Q: What does AM05 give for the neutral point defect Pdᵢ in BaPd₄B (Pnma) (24-atom cell, μ_i = μ_i(pure element)) (remark: doubtful: it includes the strain energy of another functional's geometry)?
A: The defect formation energy is 2.36 eV.

Task: estimate the MACE-MPA-0 (machine-learned potential) result for the neutral point defect V_Au in AuCu₃ (Pmmm) (32-atom supercell, Au-rich conditions).
Answer: defect formation energy 1.13 eV

Task: estimate the SevenNet-l3i5 (machine-learned potential) result for the neutral point defect V_Ni (site 2 of 5) in NbCrNi₁₄ (P4/mmm) (32-atom cell, μ_i = μ_i(pure element)).
Answer: defect formation energy 1.09 eV

Q: What does r²SCAN+SOC give for the neutral point defect Gaᵢ in Sc₄GaAl₃N₈ (Cm) (32-atom cell, μ_i = μ_i(pure element))?
A: The defect formation energy is 5.91 eV.

Task: estimate the r²SCAN result for the neutral point defect V_Zr in Zr₂TiC₃ (I4/mmm) (30-atom cell, μ_i = μ_i(pure element)).
Answer: defect formation energy 9.40 eV

Q: What does r²SCAN give for the neutral point defect V_Cu (4-fold site) in covellite copper(II) sulphide (P6₃/mmc) (36-atom supercell, S-rich conditions)?
A: The defect formation energy is 0.25 eV.

Q: What does GGA-PBEsol give for the neutral point defect Oᵢ in LaCo₂SiP (I4mm) (25-atom cell, μ_i = μ_i(pure element))?
A: The defect formation energy is -1.55 eV.

Task: estimate the PET-OMat-S (machine-learned potential) result for the neutral point defect Cr_Nb in Nb₂MoCrN₄ (C2/m) (32-atom cell, μ_i = μ_i(pure element)).
Answer: defect formation energy 1.44 eV

Q: What does GGA-PBEsol give for the neutral point defect v_V in a sheet of TiV₂Se₆ (27-atom cell, μ_i = μ_i(pure element))?
A: The defect formation energy is 3.89 eV.

Q: What does r²SCAN give for the neutral point defect V_Cd in Cd₂SSe (I4₁/amd) (32-atom cell, μ_i = μ_i(pure element))?
A: The defect formation energy is 2.88 eV.

Q: What does SevenNet-l3i5 (machine-learned potential) give for a neutral Zr interstitial in Zr8C4O (P-4m2) (26-atom cell, from the pure elements)?
A: The defect formation energy is 5.49 eV.

Q: What does PET-MAD-S 1.6 (machine-learned potential) give for the neutral point defect Hfᵢ in HfPd₉Bi₂ (P4/mmm) (24-atom cell, μ_i = μ_i(pure element))?
A: The defect formation energy is 5.27 eV.